compound; symmetry; system; functional; remark; result
first transition state in the aqueous oxidation of the Ge-Si bond of GeH(SiH3)(OH)-SiH3 (a cluster model of SiGe) by peracetic acid; -; "3 further explicit waters, etchant at 1 mol/L, multistep oxidation; at this point: Si-O forms"; ωB97M-V/SMD//B3LYP-D4; -; "Ge-Si Wiberg bond order (bond to the leaving group) 0.97; intrinsic atomic orbital charge on the central Ge 0.46 e; intrinsic atomic orbital charge on the leaving Si 0.45 e"
Hf0.5Zr0.5O2 on SiO2/Si(001); -; "Si atom (bonded to 2 O at 1.62 to 1.65 Å and 2 Si at 2.38 to 2.40 Å; 0.3 Å into the Si from the Si/SiO2 interface at the channel's lower face) in a stack"; HSE06 ΔSCF; "atoms' shifts narrowly missed their lab check; one small model of the interface; the frozen core made Si's shifts 12% too large in test molecules"; core-level Si 2p binding-energy shift (relative to the mean line inside the Si) 1.81 eV
anatase TiO2 with 1 Ga for Ti and 1 interstitial H in 8 formula units; -; lowest arrangement found, stress-free, space group P1; r²SCAN+rVV10; not checked against measurements; "share of O in the valence band edge 0.98; share of Ti in the conduction band edge 0.98"
the reactant complex of the gas-phase reaction Si(CH3)3(NHSi(CH3)3) + B(OH)(OSiH3)2 → Si(CH3)3(OB(OSiH3)2) + Si(CH3)3(NH2); -; "singlet; second reactant: a molecular model of boron's hydroxyl; surface modeled: silica"; PW6B95-D3(BJ)//ωB97X-D3(BJ); not checked against measurements; enthalpy at 298 K relative to the separated reactants -33.1 kJ/mol
initial intermediate in aqueous-phase Zr–O bond breaking by HF2⁻ in the ZrF3–OZr(OH)3 cluster model of ZrO2; -; "3 further explicit waters, etchant at 1 mol/L, a path on which the metal first binds the new group; at this point: with the bond whole and a new group other than water on the metal"; B3LYP-D4/C-PCM; -; Zr-O distance (bond to the leaving group) 2.022 Å
a free-standing (0001) film of 3 cation layers cut from wurtzite (P63mc) GaN; -; 2×2 cell, with 3 × (OH⁻ added on the positive face and H⁺ added on the negative face) per 35 Å² cell; HSE06 on r²SCAN+rVV10 geometries; "not checked against measurements; rough, as the bare film leaves this phase"; energy change from the bare film (per pair of charges put on the faces, taking up H2O, negative if favorable) -2.216 eV
bond-breaking step that turns adsorbed AlH(CH2CHCH2) into adsorbed Al(CH2CHCH2) plus hydrogen adatom on Al/Rh-terminated RhAl(110); -; -; optB88-vdW//rev-vdW-DF2; the same calculation in rev-vdW-DF2 missed its lab check; activation barrier from the adsorbed reactant 0.03 eV
Ge(100)-(2×1) surface made up of H–Ge–Ge–OH dimers with all OH groups on one side of the row; -; band of the bend of GeH bonded to three Ge (2 modes per cell) at the reacting site before the step O-H* + Hf(NMe2)4 → O-Hf(NMe2)3* + HNMe2, cell area 1.3 nm²; DFT (PBEsol); "not checked against measurements; rough, from few k-points"; infrared intensity (per cell, summed over both in-plane directions) 1100 km/mol
wz-ZnO with Y and compensating vacancies on 8.33% and 4.17% of the cation lattice sites, respectively; -; zero stress, one Zn42Y4O48 special quasirandom structure (SQS); r²SCAN+rVV10; the cell is held, and may deform if free; "effective polar phonon frequency (perpendicular to c) 290 cm-1; effective polar phonon frequency (along c) 310 cm-1"
LaTe3; Cmcm, No. 63; r2SCAN cell and atomic positions, with b > c > a; r2SCAN meta-GGA; without dispersion, so weakly bound layers or chains may lie too far apart; mean Fermi velocity 14.8 ×10⁵ m/s
polar orthorhombic (Pca21) Hf0.5Zr0.5O2 with Si on 6.25% of the cation sites and uncompensated vacancies on 3.12% of the O sites; -; stress-free, one quasi-random Hf15Zr15Si2O62 cell, single domain, axis 1 the long one and 3 along the polarization as counted from fluorite; DFT (PBEsol); "not checked against measurements; the polar phase is strongly distorted; uncertain, as one strain is very soft; functionals disagree widely"; piezoelectric constant d33 -3.7 pm/V
amorphous InGaZnO4 of low density (5.53 g/cm³); -; 24 Zn atoms, defect-free, quenched sample 4; LAK on r²SCAN geometries; "such values missed their lab check; a learned potential made the glass"; "mean size of the quadrupole coupling C_Q of ⁶⁷Zn (over all) 23.6 MHz; mean size of the quadrupole coupling C_Q of ⁶⁷Zn (over the 22 bonded to 4 O) 24.2 MHz"
single interstitial Ru atom in a-Si4O5N2; -; total cell charge +3, mean over cells of the lowest-energy site; r2SCAN meta-GGA; "this method missed its lab check; a learned potential made the glass"; distance from Ru to its nearest atom 1.91 Å
the aqueous equilibrium [TaO(OH)3(H2O)2] + C3H7NO2 ⇌ [TaO(C3H7NO2)(OH)3(H2O)] + H2O; -; ligand, in any protonation state: L-alaninate; ωB97M-V/SMD//B3LYP-D4 with no outer waters; not checked against measurements, and ωB97M-V/SMD's mean absolute error on binding constants is 8.1 log units; "log10 of the equilibrium constant at 25 °C 3.9; standard Gibbs energy of reaction at 25 °C -22.3 kJ/mol"
adsorbed H2O2 on Rh(111); -; -; optB88-vdW//rev-vdW-DF2; "the same calculation in rev-vdW-DF2 missed its lab check; some starts fell apart, so it may be short-lived"; "adsorption energy (negative if bound) -0.66 eV; formation energy (against H2O(g) and H2(g)) 2.74 eV"
Ge replacing In near the interface of an amorphous HfO2 layer on amorphous In2O3; -; 3.1 Å into the a-In2O3 from interface 1; HISS; "one site in one model; a metastable level in HSE06; the glass itself may hold the carrier; includes a wider rearrangement of the stack; the same calculation in HSE06 missed its lab check"; transition level above valence band of amorphous In2O3 (+3/+2) 2.61 eV